First-principles data

| crystal | space group | system | theory | remark | electron band mass [m_e] |
|---|---|---|---|---|---|
| In₂Al₂P₃As | Amm2 | - | DFT (PBEsol) | - | 0.31 |
| ZnCd2F2Br4 | I4/mmm | - | DFT (LDA) | - | 0.25 |
| SnGe₂SSe₂ | P3m1 | - | r2SCAN+rVV10 | doubtful: the gap is so narrow that the bands may be inverted | 0.10 |
| Hf₄ZrSe₁₀ (hafnium zirconium selenide) | C2/m | - | r2SCAN+D3(BJ) | doubtful | 0.50 |
| KMgZn₃AsO₃ | Amm2 | - | WC | - | 0.08 |
| WMoSeTe₃ | Pm | - | DFT (LDA) | - | 0.53 |
| Mg₂Zn₃CdSSe₅ | P3m1 | - | r2SCAN+rVV10 | - | 0.18 |
| Mo2WO9 | Cmmm | - | DFT (r2SCAN) | doubtful: the gap is so narrow that the bands may be inverted | 0.23 |
| Ga₄AlP₄As | R3m | - | WC | - | 0.38 |
| MgCdGa₄O₈ (magnesium cadmium gallium oxide) | F-43m | - | PBE+D3(BJ) | - | 0.23 |
| Al2AsSb | R3m | - | DFT (PBEsol) | - | 0.11 |
| Cd6S5Te | P1 | - | DFT (LDA) | doubtful: the gap is so narrow that the bands may be inverted | 0.07 |
| In₆Al₂P₆SbAs | Cm | - | BLYP+D3(BJ) | - | 0.07 |
| ScInN₂ (scandium indium nitride) | Pmmn | - | DFT (LDA) | - | 0.67 |
| In6AlGaN8 | Cm | - | DFT (r2SCAN) | - | 0.08 |
| W2MoS3Se3 | Cm | - | vdW-DF2 | doubtful | 0.65 |
| Sc₂TaNbO₈ (scandium tantalum niobium oxide) | P1 | - | DFT (PBEsol) | - | 1.42 |
| ZrBr₄ (zirconium bromide) | P2/c | - | TPSS | doubtful | 2.77 |
| BiSbS₂I₂ | Pmn2₁ | two-dimensional structure, 2-layer-thick film | PBE+D3 | - | 0.26 |
| RbKTc₂O₈ (rubidium potassium technetium oxide) | I-4 | - | WC | - | 2.52 |
| CaCdI4 | P2/m | sheet, 3 layers | PBE+D3(BJ) | - | 0.47 |
| CdMg₂ZnS₃Se | Cm | - | WC | - | 0.19 |
| Mo₃WSe₁₂ (molybdenum tungsten selenide) | P4 | - | PBE+D3(BJ) | doubtful: the gap is so narrow that the bands may be inverted | 0.30 |
| NaYSeS | Cm | - | DFT (PBEsol) | doubtful | 0.51 |
| ScSbSe₂Te | R3m | - | PBE+D3(BJ) | - | 0.55 |
| ZnGeO₂ | Pm | - | DFT (PBEsol) | - | 0.43 |
| Li₃In₂CoO₆ (lithium indium cobalt oxide) | C2/m | - | DFT (r2SCAN) | doubtful | 2.09 |
| 3R-MoS₂ | R3m | two-dimensional structure, 3-layer-thick film | non-SCC DFTB+LJ (tight binding) | - | 0.60 |
| Y₂ScAlO₆ (yttrium scandium aluminum oxide) | R3 | - | DFT (r2SCAN) | - | 1.68 |
| Al₂CS | R3m | - | DFT (LDA) | - | 0.31 |
| Sb₂Ge₃O₉ | P6₃/m | - | DFT (LDA) | - | 1.15 |
| MgGeSi₂O₆ | R3 | - | rev-vdW-DF2 | - | 1.18 |